Calculations on ordered Mg0.25Zn0.75O (space group P3m1) (-1.2% (0001) biaxial strain) with PBE yield a volume of 12 Å3/atom.
With rev-vdW-DF2, we obtain for ordered RuCl1.5I1.5 (space group Amm2) a volume of 27 Å3/atom.
With MACE-MPA-0 (machine-learned potential), we obtain for Hf2 Nb1 O8 Ti1 (space group Cmmm) (+0.8% (001) biaxial strain) a volume of 12 Å3/atom.
With PBEsol, we obtain for ordered Zn0.25Cd0.75S (space group Cm) (+3% strain applied along the [001] axis) a volume of 23 Å3/atom.
With PBE, we obtain for N6 Nb5 Ta1 (space group P-6m2) (under 10 GPa pressure) a volume of 10 Å3/atom.
Calculations on Al1 Li1 O8 W2 (space group P2) (-1.5% (100) biaxial strain) with PBE yield a volume of 10 Å3/atom.
Calculations on In2Ga3As5 (space group R3m) (-1% biaxial strain in the (0001) plane) with PBE yield a volume of 26 Å3/atom.
With r2SCAN, we obtain for Bi1 O6 Tl1 W2 (space group Pmm2) a volume of 13 Å3/atom.